Crystal  Space group  Case  Functional  Remark  Result
rhodochrosite (MnCO3)  No. 167  -  r2SCAN meta-GGA  doubtful  reciprocal of the direction-averaged inverse hole effective mass 3.509 mₑ
GeSi3O8  C2  -  PBEsol+D3  -  reciprocal of the direction-averaged inverse hole effective mass 2.333 mₑ
cubic perovskite BaTiO3  -  at 2 GPa  DFT (PBE)  doubtful: the differences between the cells may be largely numerical noise or rounding  reciprocal of the direction-averaged inverse hole effective mass 1.138 mₑ
LaTaO4  Cmc21  -2.4% biaxial strain in the (001) plane  DFT (PBE)  doubtful  reciprocal of the direction-averaged inverse hole effective mass 2.432 mₑ
SnC2O6  C222  -  DFT-LDA  doubtful  reciprocal of the direction-averaged inverse hole effective mass 2.525 mₑ
orthorhombic ordered Ga0.2Al0.8Sb  No. 44  -1% uniaxial strain along [010]  DFT (PBEsol)  -  reciprocal of the direction-averaged inverse hole effective mass 0.146 mₑ; total energy per atom referenced to zero strain 0.734 meV/atom; uniaxial stress σ (positive in tension) -0.794 GPa
orthorhombic SrZrO3  No. 62  -  RPBE  doubtful  reciprocal of the direction-averaged inverse hole effective mass 3.073 mₑ
tetragonal SnF4  No. 139  -  DFT-LDA  -  reciprocal of the direction-averaged inverse hole effective mass 2.824 mₑ
trigonal LiSbS2  No. 156  -  DFT (PBEsol)  -  reciprocal of the direction-averaged inverse hole effective mass 0.120 mₑ
orthorhombic ordered Mo0.25W0.75S2  No. 44  -1.6% biaxial strain in the (001) plane  PBE+D3(BJ)  -  reciprocal of the direction-averaged inverse hole effective mass 0.620 mₑ; total energy per atom referenced to zero strain 5.042 meV/atom; mean biaxial stress (tension positive) -2.849 GPa
monoclinic ordered Al0.75In0.25N  No. 8  -  mBJ  doubtful  reciprocal of the direction-averaged inverse hole effective mass 1.127 mₑ
Rb2Sr2Cl3I3  Pmmm  -  DFT (PBE)  -  reciprocal of the direction-averaged inverse hole effective mass 2.105 mₑ